Simulation summary

## aminated monoclinic HfO2(001), with 3.8 bridging NH2 and 3.8 bridging OH per nm², surface Hf atom (bonded to 6 O; 1.7 Å below the adsorbate-free surface's top heavy atom) beside intact adsorbed hexafluoroacetylacetone (enol), coverage 0.95 per nm²
HSE06 ΔSCF on r²SCAN+rVV10 geometries results
remark: its lab check passed, but had no case like this; the surface is metastable, as it has a lower form; at best metastable, as a reacted form is lower; a bond of the surface opens; less sure for a transition metal in a compound
Hf 4f7/2 relative binding energy (substrate line set to zero): 0.07 eV